Computed values

Hf2SnSe5Te [No. 8], nanosheet, 2 layers
functional: HSE06+D3
remark: doubtful
electron affinity: 5.5 eV

CuSbTe [Pnma], (100) surface, 12.8 Å film
functional: DFT-PBEsol
electron affinity: 4.1 eV

Ge4SSe3, nanosheet
functional: DFT-PBEsol
electron affinity: 3.4 eV

(11-20)-oriented Cd2Zn3S2Se3 surface [No. 160], 8.0 Å film
functional: DFT-r2SCAN
electron affinity: 3.9 eV

InSbS4 [No. 10], nanosheet, 1 layer
functional: r2SCAN+rVV10
electron affinity: 5.9 eV

BaSnCuSe3 [P21/m], (010) surface, 8.3 Å film
functional: DFT-PBEsol
electron affinity: 3.6 eV

FeAs4 [C2/m], (110) surface, 10.5 Å film
functional: r2SCAN+rVV10
electron affinity: 4.9 eV

(11-20)-oriented YScCS surface [No. 186], 3.5 Å film
functional: DFT-PBEsol
electron affinity: 2.3 eV

(100)-oriented KAuCl2 surface [No. 12], 4.1 Å film
functional: DFT (LDA)
electron affinity: 2.6 eV

HgF2 [Fm-3m], (110) surface, 9.8 Å film
functional: DFT-PBEsol
electron affinity: 6.3 eV

(001)-oriented SiSn surface [No. 199], 7.1 Å film, hydrogen-capped
functional: r2SCAN+SOC
electron affinity: 3.9 eV

SrCu2Se2 [P-3m1], (11-20) surface, 8.2 Å film
functional: WC
electron affinity: 2.9 eV

CaMnCl6 [No. 5], nanosheet, 2 layers
functional: DFT-r2SCAN
electron affinity: 6.5 eV

Ga2SeS [R3m], sheet, 1 layer
functional: rev-vdW-DF2
remark: doubtful
electron affinity: 4.0 eV

Th2Al2C3 [Pnnm], (010) surface, 5.8 Å film
functional: DFT-PBEsol
electron affinity: 3.2 eV

MgAuBiTe3 [P21/m], (110) surface, 7.8 Å film
functional: DFT-r2SCAN
electron affinity: 3.9 eV

(100)-oriented BaCaZnP2 surface [No. 36], 6.3 Å film
functional: DFT-PBEsol
electron affinity: 2.9 eV

rhombohedral CrCl3 [R-3], sheet, 1 layer
functional: DFT-HSE06
electron affinity: 4.5 eV

(100)-oriented Pb3Sn2Se2Te3 surface [No. 12], 19.1 Å film
functional: SCAN
electron affinity: 4.1 eV

(110)-oriented β-cobalt pyroarsenate surface [No. 12], 5.0 Å film
functional: DFT-r2SCAN
electron affinity: 5.0 eV

(010)-oriented LiMgCl2Br surface [No. 11], 11.3 Å film
functional: DFT-r2SCAN
electron affinity: 1.9 eV

(010)-oriented LiC2HO2 surface [No. 2], 9.4 Å film
functional: DFT-HSE06
electron affinity: 2.6 eV

(110)-oriented Tl4ZrTe4 surface [No. 12], 8.1 Å film
functional: r2SCAN+rVV10
electron affinity: 3.5 eV

Sb6S4Te5 [No. 8], nanosheet, 2 layers
functional: HSE06+D3(BJ)
remark: doubtful
electron affinity: 4.2 eV